Calculated properties

At the RPBE level, Co substituting for Al at the Σ5 (310)[001] symmetric tilt grain boundary in CsCl-type NiAl (1.29 solute atoms per nm²) (remark: not checked against measurements) shows a segregation energy relative to the equivalent site in bulk NiAl (negative if bound), most stable site of -0.42 eV.